Calculated properties

1. As2Se3 [No. 12], Ir substituting for As, 4i lattice site, nearest-neighbour shell of 6 Se atoms, mean separation 2.68 Å: r2SCAN+rVV10 (remark: this charge state isn't settled) Bader charge of the Ir atom (defect charge -2) 0.26 e